Calculated properties

Mg5PrY2 (I4/mmm) | PBEsol | E_f: 0.0 eV atom⁻¹
Sr8Ir4CoPt3 (R3m) | HSE06 (remark: doubtful: it includes the strain energy of another functional's geometry) | E_f: -0.4 eV atom⁻¹
ordered Hf0.5Zr0.5VSeTe3 (Pm) | rev-vdW-DF2 | E_f: -0.7 eV atom⁻¹
nickel germanide Ni3Ge (P6_3/mmc) | vdW-DF-cx (remark: doubtful: it includes the strain energy of another functional's geometry) | E_f: -0.3 eV atom⁻¹; vs experiment: Ni3Ge (Pm-3m): formation enthalpy -117 kJ/mol
ordered W0.5Mo0.5S2, 2D form | rSCAN (remark: doubtful: it includes the strain energy of another functional's geometry) | E_f: -1.0 eV atom⁻¹
C18H19F2FeN6O3S2 (Cc) | HSE06 (remark: doubtful: it includes the strain energy of another functional's geometry) | E_f: -0.2 eV atom⁻¹
CPW3 (Cmcm) | r2SCAN | E_f: 0.0 eV atom⁻¹
AsBa4ITe2 (I4/mmm) | PET-MAD-S 1.6 (machine-learned potential) | E_f: -2.0 eV atom⁻¹
rubidium cobalt bismuth chloride RbCoBiCl6 (P312), FM ordering | PBEsol | E_f: -1.1 eV atom⁻¹
Au2AgSn4 intermetallic (R-3m) | PET-OMAD-S (machine-learned potential) | E_f: -0.1 eV atom⁻¹
Ta2SiC (P63/mmc) | PBEsol | E_f: -0.6 eV atom⁻¹
aluminum copper silver oxide Al2CuAgO4 (P-6m2) | HSE06 | E_f: -2.1 eV atom⁻¹
ordered PbMg3Se2Te1.5S0.5 (Fmm2) | HSE06 | E_f: -1.0 eV atom⁻¹
scandium cobalt tin germanide Sc3CoSn3Ge2 (P-62m) | PET-OMat-S (machine-learned potential) | E_f: -0.4 eV atom⁻¹
indium gold antimonide In3AuSb4 (P4/mmm) | MS-B86bl | E_f: 0.0 eV atom⁻¹
Al3SSe3 (R-3m) | r2SCAN | E_f: -0.9 eV atom⁻¹
AgBaHfLiS4 (P-42c) | LDA (remark: doubtful: it includes the strain energy of another functional's geometry) | E_f: -1.4 eV atom⁻¹
VMoS3Se (P3m1) | LDA (remark: doubtful: it includes the strain energy of another functional's geometry) | E_f: -0.9 eV atom⁻¹
copper germanium telluride (Cc) | MACE-MPA-0 (machine-learned potential) | E_f: -0.1 eV atom⁻¹; vs experiment: Cu2GeTe3 (phase not stated): formation enthalpy -92 kJ/mol (298 K, EMF)
Ir2BC (P-6m2) | SevenNet-l3i5 (machine-learned potential) | E_f: 0.4 eV atom⁻¹
Ca2ZnSn (Fm-3m) | AM05 | E_f: -0.5 eV atom⁻¹
lutetium indium bismuth telluride LuIn2BiTe4 (P2/m) | PBEsol | E_f: -0.5 eV atom⁻¹
Mo2NO5Pb2 (P4/mmm) | HSE06 | E_f: -1.2 eV atom⁻¹
lanthanum platinum boride LaPt12B6 (R-3m) | PBEsol | E_f: -0.3 eV atom⁻¹